Computed values

When a (10-10) slab of InHf4N3 in P6_3/mmc, #194 is calculated with r2SCAN, the work function is 3.26 eV.
We ran r2SCAN on a (010) slab of BiMoO4 in Pna2_1, #33 and found that its work function is 4.59 eV.
We ran r2SCAN on a (105) slab of Sc2Mg2Ni in I4/mmm, #139 (no spin) and found that its work function is 3.58 eV.
When a (001) slab of Sc3AlC4 in Immm, #71 is calculated with r2SCAN, the work function is 2.34 eV.
We ran r2SCAN on a (101) slab of CaPd2Cu in I4/mmm, #139 and found that its work function is 3.07 eV.
We ran PBEsol on a (105) slab of SrRu2Sb2 in I4/mmm, #139 and found that its work function is 3.66 eV.
When a (012) slab of Pt2Ga in Pmma, #51 is calculated with r2SCAN, the work function is 5.12 eV.
We ran r2SCAN on a (021) slab of TaBe in Cmcm, #63 and found that its work function is 5.02 eV.
When the (30-32) surface of Mg2In in P-62m is calculated with r2SCAN, the work function is 3.77 eV.
In experiments on Tm (hcp, P63/mmc), the work function is 3.12 eV (thermionic). We ran r2SCAN on a (10-10) slab of hcp Tm in P6_3/mmc, #194 and found that its work function is 3.48 eV.
When the (11-22) surface of Zr5Sb3Se in P63/mcm is calculated with r2SCAN, the work function is 3.88 eV.
We ran r2SCAN on a (20-1) slab of Zr2CoGe2 in C2/m, #12 and found that its work function is 3.37 eV.